First-principles data

[a learned potential (on structures that it relaxed and DFT didn't)] Mg3Ni(O2)4 [R-3], ion: O, by: vacancy, charge: -2, directions: 1 (remark: here with no correction for the supercell's size): migration barrier for O²⁻ by vacancies along the easiest path, by a learned potential = 1.88 eV